Computed values

Q: What does r2SCAN give for LaZn₉Al₂ (I4₁/amd)?
A: The average volume per atom is 16.2 Å^3/atom.